First-principles data

rhombohedral Mg$_5$Pb$_2$S$_4$Se$_3$ in R3m, with the lattice vectors of Hg$_2$Mg$_5$S$_4$Se$_3$; MS1; calculated min. direct gap 1.628 eV
trigonal Al$_2$LuO$_6$Y in P-3m1, +2% axial strain along [1-100] at fixed cross-section; TASK; calculated min. direct gap 5.949 eV
Ruddlesden–Popper Li$_2$Nb$_2$O$_7$Sr in I4/mmm, (001) in-plane biaxial strain of -0.5%; GW (G0W0@PBE); calculated min. direct gap 3.512 eV
CuInSnTe4 in I-4; GW (G0W0@r2SCAN); calculated min. direct gap 1.052 eV
monoclinic C$_7$H$_{10}$O$_5$ in P2$_1$, P = 2 GPa; DD-RSH-CAM; calculated min. direct gap 9.418 eV
monoclinic AgCuO in P2$_1$/m; r²SCAN; calculated min. direct gap 0.630 eV
K2LiAg3V2O8 in P-4; mBJ; calculated min. direct gap 2.309 eV
tetragonal AlF$_6$Na$_3$ in I4/mmm; r2SCAN0; calculated min. direct gap 8.607 eV
monoclinic Br$_4$Ti$_2$Zn in C2/m; r2SCAN+rVV10; calculated min. direct gap 0.351 eV
monoclinic Cd$_2$HgMg$_3$Te$_6$ in Cm, uniaxial strain ε = +1.5% along [100]; PBEsol; calculated min. direct gap 0.932 eV
tetragonal CSe$_2$ in P4$_2$/mnm; M06-SX; calculated min. direct gap 3.325 eV
rhombohedral Ge$_3$N$_8$Si$_3$ in R3, uniaxial strain ε = +3% along [0001]; HSE06; calculated min. direct gap 4.580 eV; strain energy E$_s$ 12.57 meV/atom; stress along the uniaxial loading direction (positive for tension) 13.15 GPa
Ga2Al4P3As3 in Pm; HSE06@PBE; calculated min. direct gap 2.064 eV
monoclinic C$_{18}$H$_8$N$_4$O$_2$ in C2/m, P = 4 GPa; r2SCAN+D3(BJ); calculated min. direct gap 1.530 eV
trigonal Bi$_2$O$_6$Sr in P-31m, uniaxial strain ε = +3% along [11-20]; MS1; calculated min. direct gap 1.610 eV
orthorhombic Ga$_2$Ru in Fddd, (001) biaxial strain, ε$_∥$ = +1%, ε$_⊥$ = 0; r²SCAN; calculated min. direct gap 1.132 eV
CdSrPBr in R3m; DSH; calculated min. direct gap 2.326 eV
monoclinic O$_6$SnY$_2$Zn in C2/m; HSE06; calculated min. direct gap 4.471 eV; directional harmonic mean hole mass ⟨1/m$_h$*⟩⁻¹ 0.930 m₀
monoclinic HfSSe$_2$TeTi in Pm, sheared by +6.75% between the [001] and [010] axes; HSE06+D3(BJ) (remark: doubtful: the cells may differ in a second way, such as a distortion that only some of them made, so their differences needn't come from the stated change); calculated min. direct gap 0.858 eV
tetragonal CdMgTe$_2$ in P-4m2; r²SCAN; calculated min. direct gap 1.948 eV
Sc3O4At in P4/mmm; HSE06; calculated min. direct gap 2.917 eV; median energy of optical transitions 7.785 eV
LaInS2 in R-3m, at 0.5 GPa; HSE06; calculated min. direct gap 2.679 eV; directional harmonic mean hole mass ⟨1/m$_h$*⟩⁻¹ 0.341 m₀
orthorhombic AgC$_2$N$_3$ in Pnma, (001) in-plane biaxial strain of -3%; HSE06; calculated min. direct gap 4.934 eV
CsGeSbBr6 in P312; evGW0@PBEsol; calculated min. direct gap 4.408 eV
HgMg4S5 in I-4; HSE06; calculated min. direct gap 3.451 eV; directional harmonic mean hole mass ⟨1/m$_h$*⟩⁻¹ 0.683 m₀
triclinic O$_{14}$P$_5$Sb$_3$ in P-1; r2SCAN0; calculated min. direct gap 4.896 eV
SnSi5N8 in Pm, +6.75% shear strain between [010] and [001]; DD-RSH-CAM (remark: doubtful: differences from other cells or methods may come from unequal k-meshes, smearings or other settings); calculated min. direct gap 5.628 eV
orthorhombic NO$_2$YZr in I2$_1$2$_1$2$_1$, P = 4 GPa; DD-PBE0; calculated min. direct gap 4.054 eV
monoclinic BaBiKTe$_3$ in P2$_1$/m; HSE06; calculated min. direct gap 1.992 eV
rhombohedral F$_{18}$GeSn$_2$Sr$_3$ in R32; GW (G0W0@r2SCAN); calculated min. direct gap 10.19 eV; median energy of optical transitions 19.31 eV
Ca2TiO4 in P4122, +1% uniaxial strain along [001]; HSE06; calculated min. direct gap 4.928 eV; strain energy E$_s$ 0.085 meV/atom; stress along the uniaxial loading direction (positive for tension) 0.510 GPa
monoclinic Ag$_3$AsCd$_2$O$_6$ in C2/m; HSE06; calculated min. direct gap 1.429 eV